Simulation summary

[r2SCAN+rVV10] GaCuGe₂P₄ [I4̄2m]: formation enthalpy = -0.23 eV atom⁻¹
[HSEsol] Be₄MgTe₅ [I4̄]: calculated Eg = 2.69 eV
[r2SCAN meta-GGA] MnNi2Pt [P4/mmm], (111) surface: specific surface energy = 1.96 J/m2
[r2SCAN meta-GGA] ReSiB₃As₄ [P3m1]: calculated Eg = 0.48 eV